monoclinic NiPS3 (space group C2/m, no. 12)
functional: revPBE+D3
remark: D3 may have made this false
mean atomic volume: 16.9 A^3/atom